Au<sub>3</sub>La<sub>4</sub>Ni in Pmm2 by r²SCAN → colour CIELAB (L*) 79, colour CIELAB (a*) 2, colour CIELAB (b*) 7, colour CIELAB (C*) 8
Hf2Ni9Zn in P4/mmm by r²SCAN → states at the Fermi level 0.42 per eV per atom
Ca<sub>2</sub>Ge<sub>4</sub>NiRh<sub>3</sub> in P-4m2 by r²SCAN → mean Bader charge (Ca) 1.43 e, mean Bader charge (Ni) -0.20 e, mean Bader charge (Rh) -0.90 e, mean Bader charge (Ge) 0.01 e
Hf<sub>2</sub>RuV<sub>3</sub> in P6<sub>3</sub>/mmc by r²SCAN → permittivity at 633 nm (ε1) -6.0, permittivity at 633 nm (ε2) 27
O<sub>3</sub>W in Pbcm by r²SCAN → mean Bader basin volume (W) 9.0 Å³, mean Bader basin volume (O) 15.0 Å³
CrPTi in Pnma by r²SCAN → plasma frequency 1.37 eV, rms Fermi velocity 1.91 ×10⁵ m/s, resistivity times mean free path 52.8 ×10⁻¹⁶ Ω m², lowest plasma frequency 1.27 eV, highest plasma frequency 1.51 eV, resistivity times mean free path along best axis 45.6 ×10⁻¹⁶ Ω m²
Na<sub>4</sub>Ni<sub>3</sub>O<sub>10</sub>Sb<sub>2</sub> in C2/m by r2SCAN+U shifted to the HSE06 gap → onset of direct absorption at 1 per μm 4.66 eV, calculated onset above band gap 0.90 eV, onset of direct absorption at 10 per μm 5.29 eV, direct absorption at 589 nm 0.00 per μm, efficiency of an ideal solar cell 0.5 μm thick by direct absorption 0.0 %
CuTi<sub>2</sub>Zn<sub>3</sub> in Fmmm by r²SCAN → magnetic moment 0.3 μB per atom